First-principles data

Within PET-MAD-S 1.6 (machine-learned potential), PbCu3Pd4 (#139) is found to have a lowest zone-centre optic mode frequency (negative when imaginary) of 89.00 cm-1.
Bi2CdMgLi2 (#115) was studied in LDA, where its V/N equals 25.3 Å³/atom.